The band of the Hf-O stretch of OH bonded to Hf (the 3rd highest in wavenumber of 3 such; 2 modes per cell) at the reacting site after the step O-HfCl(OH)2* + H2O → O-Hf(OH)3* + HCl (earlier: HfCl4 binds at O-H and loses Cl as HCl, then H2O replaces the grafted group's Cl with OH, releasing HCl (twice)) on α-cristobalite SiO2(101) surface with 4.9 single silanol groups per nm² (in-plane cell area of 1.6 nm²) was studied in PBEsol (remark: not checked against measurements; the product may have lower forms; less sure, as it couples to atoms that were held), where its infrared intensity (per cell, field normal to the surface) equals 14 km/mol.